Computed values

MgF2(110) (P42/mnm)/ScPO4(100) (I41/amd) heterointerface
functional: r2SCAN+rVV10 with HSE06 band edges
valence offset (film less substrate): -1.64 eV
conduction offset (film less substrate): 1.29 eV

4H-zinc sulphide
functional: r2SCAN
bulk modulus: 78 GPa
experiment: ZnS (phase not stated): bulk modulus 77.1 GPa

P42/mnm RuO2(100) on I41/a CaWO4(001)
functional: r2SCAN+rVV10
remark: this method failed a lab check: work of separation
work of separation: 1.22 J/m²

InF3(10-14) (R-3c) with a TaB2(10-11) (P6/mmm) overlayer, coincidence cell 2
functional: r2SCAN+rVV10
shortest distance across: 2.05 Å
interface dipole: -1.60 eV